PdAuZn2 (P4/mmm)
functional: r2SCAN meta-GGA
per-atom electron population of the occupied Pd(4d) states: 9.6
occupied Pd 4d band centre relative to E$_F$: -3.25 eV
per-atom electron population of the occupied Au(5d) states: 9.8
occupied Au 5d band centre relative to E$_F$: -5.30 eV
per-atom electron population of the occupied Zn(3d) states: 10
occupied Zn 3d band centre relative to E$_F$: -7.76 eV